{"compound": "LuNi2Ga2", "space_group": "I4/mmm", "system": "keeping the LuNi2Si2 lattice", "method": "PBEsol", "calculated energy gap [eV]": 0.00}
{"compound": "LaCo2B2", "space_group": "I4/mmm", "system": "+1% strain applied along the [001] axis", "method": "CHGNet 0.3.0 (machine-learned potential)", "remark": "without LO-TO splitting", "highest-frequency Γ mode without LO–TO splitting [cm⁻¹]": 582}
{"compound": "WMoAgAl5", "space_group": "P4/mmm", "method": "PBE", "remark": "doubtful", "density of states N(E) averaged over approximately E_F ± 0.2 eV [states/eV per atom]": 0.166}
{"compound": "rock-salt SrO", "system": "ε_biax = +2.25% in the (001) plane", "method": "GLLB-SC", "electron band mass [m0]": 0.59, "measured": "unstrained SrO (Fm-3m): electron mass = 0.77 m_e (polaron, Hall mobility)"}